Simulation summary

[LAK on r2SCAN geometries] amorphous InGaZnO4 (cooled at 3 K/ps), O atom (bonded to 1 In, 1 Ga and 1 Zn; 3.18 Å from the defect) at an O vacancy (charge +2; the missing O was bonded to 3 In and 1 Zn; nearest metals In at 2.2 Å, In at 2.3 Å, In at 2.6 Å, Zn at 2.7 Å and Ga at 3.1 Å) (remark: such values missed their lab check; a learned potential made the glass): ¹⁷O quadrupolar coupling constant C_Q = 3.98 MHz